First-principles data

ScCoPtSn (F-43m); r2SCAN; mean Bader charge (Sc) 1.57 e; mean Bader charge (Co) -0.19 e; mean Bader charge (Pt) -1.64 e; mean Bader charge (Sn) 0.26 e